Computed values

formula	symmetry	functional	result
KAgHoCl5	C2/c	r2SCAN+rVV10	shortest Ag–Cl bond length 2.55 Å; shortest Ho–Cl bond length 2.59 Å; shortest K–Cl bond length 3.04 Å
ScCo2Ga3	Cmcm	DFT-r2SCAN	shortest Co–Ga bond length 2.35 Å; shortest Sc–Co bond length 2.85 Å
rhombohedral Pt₃GaO₈	R3̄m, no. 166	r2SCAN+rVV10	shortest Pt–O bond length 2.00 Å; shortest Ga–O bond length 2.01 Å
triclinic C₁₁H₁₄Cl₂F₄N₂OOs	P1̄, no. 2	r2SCAN+rVV10	shortest H–O bond length 0.97 Å; shortest H–C bond length 1.08 Å; shortest N–C bond length 1.35 Å; shortest H–F bond length 1.80 Å; shortest Os–F bond length 1.91 Å; shortest Os–Cl bond length 2.34 Å
tetragonal Ba₅Sn₃	I4/mcm, no. 140	DFT-r2SCAN	first-neighbor distance r(Sn–Sn) 2.93 Å; shortest Ba–Sn bond length 3.58 Å
YSc2Au6	C2/m	DFT-r2SCAN	first-neighbor distance r(Au–Au) 2.87 Å; shortest Y–Au bond length 2.90 Å; shortest Sc–Au bond length 2.91 Å
monoclinic PdPaI₆	C2/m, no. 12	r2SCAN+rVV10	shortest Pd–I bond length 2.77 Å; shortest Pa–I bond length 2.91 Å
orthorhombic Cs₂CdH₄	Pnma, no. 62	DFT-r2SCAN	shortest Cd–H bond length 1.83 Å; shortest Cs–H bond length 3.08 Å
monoclinic C₁₂H₈Br₂O₂S	C2/c, no. 15	r2SCAN+rVV10	shortest C–H bond length 1.08 Å; first-neighbor distance r(C–C) 1.38 Å; shortest O–S bond length 1.44 Å; shortest C–Br bond length 1.90 Å
monoclinic Ba₁₂Pt₂Ag₅	C2/m, no. 12	DFT-r2SCAN	shortest Ba–Pt bond length 3.09 Å; shortest Ba–Ag bond length 3.25 Å
orthorhombic calcium zirconium trioxide	Pnma, no. 62	DFT-r2SCAN	shortest Zr–O bond length 2.04 Å; shortest Ca–O bond length 2.29 Å
SrMnBr4	Cccm	r2SCAN+U+rVV10	shortest Mn–Br bond length 2.70 Å; shortest Sr–Br bond length 3.00 Å
orthorhombic La₅AuSn₂	Pbam, no. 55	DFT-r2SCAN	shortest La–Au bond length 3.02 Å; shortest La–Sn bond length 3.35 Å
trigonal Cd₂O(OH)₂	P3̄m1, no. 164	r2SCAN+rVV10	shortest O–H bond length 0.96 Å; shortest Cd–O bond length 2.28 Å
tetragonal VCuSn₂	P4/nmm, no. 129	DFT-r2SCAN	shortest Cu–Sn bond length 2.61 Å; first-neighbor distance r(Sn–Sn) 2.91 Å; shortest V–Sn bond length 2.98 Å
orthorhombic La₃NiPd₃	Imm2, no. 44	DFT-r2SCAN	shortest Ni–Pd bond length 2.47 Å; shortest La–Ni bond length 2.82 Å; first-neighbor distance r(Pd–Pd) 2.82 Å; shortest La–Pd bond length 3.02 Å
monoclinic KNaAs₂O₆	C2/c, no. 15	DFT-r2SCAN	shortest As–O bond length 1.63 Å; shortest Na–O bond length 2.34 Å; shortest K–O bond length 2.67 Å
monoclinic KCe(CO₃)₂	C2/c, no. 15	r2SCAN+U	shortest C–O bond length 1.27 Å; shortest Ce–O bond length 2.39 Å; shortest K–O bond length 2.84 Å
tetragonal Ag₉Zn₂Ga	P4/mmm, no. 123	DFT-r2SCAN	first-neighbor distance r(Ag–Ag) 2.85 Å; shortest Ag–Zn bond length 2.85 Å; shortest Ag–Ga bond length 2.86 Å
rhombohedral LaBr₂F	R3m, no. 160	r2SCAN+rVV10	shortest La–F bond length 2.43 Å; shortest La–Br bond length 3.12 Å
rhombohedral K₂Np₃SnS₈	R3m, no. 160	r2SCAN+rVV10	shortest Np–S bond length 2.62 Å; shortest Sn–S bond length 2.62 Å; shortest K–S bond length 3.02 Å
cubic Fr₂LiCeI₆	Fm3̄m, no. 225	r2SCAN+U	shortest Li–I bond length 2.99 Å; shortest Ce–I bond length 3.13 Å; shortest Fr–I bond length 4.33 Å
monoclinic Zr₂Te₃	C2/c, no. 15	r2SCAN+rVV10	shortest Zr–Te bond length 2.85 Å
rhombohedral C₉H₂₇Ge₄	R3̄, no. 148	r2SCAN+rVV10	shortest C–H bond length 1.09 Å; shortest Ge–C bond length 1.96 Å; first-neighbor distance r(Ge–Ge) 2.44 Å